r2SCAN+D3(BJ) gives a neutral silicon vacancy defect in hexagonal AuYSi in P6$_3$mc (24-atom cell, from the pure elements) a ΔE$_f$ of 2.1 eV.